Simulation summary

HSE06 predicts that KNa₂AlH₆ (R3) has a computed band gap of 3.85 eV.